Simulation summary

monoclinic Zn₂RuLa₂ in No. 12 | r2SCAN meta-GGA | interband ε_2 at 3 eV 13 | interband ε_2 at 5 eV 5.3
monoclinic TlAgSe₂O₆ in No. 15 | r2SCAN meta-GGA | number of electrons in occupied 4p states per Se atom 2.1 | mean energy of the filled selenium 4p states measured from the valence band edge -5.39 eV | number of electrons in occupied 2p states per O atom 4.8 | mean energy of the filled oxygen 2p states measured from the valence band edge -3.33 eV
triclinic PdNd₄O₇ in No. 2 | r2SCAN meta-GGA | shear modulus of elasticity 58.5 GPa | E-modulus 154 GPa | Poisson's ratio ν 0.32 | D_calc 7.32 g/cm3 | K 136 GPa | universal anisotropy factor A_U 0.53
cubic IrCoHfMg in No. 216 | r2SCAN meta-GGA | Fermi-level DOS including spin-orbit effects 0.35 per eV per atom | E_coh (SOC) 5.24 eV/atom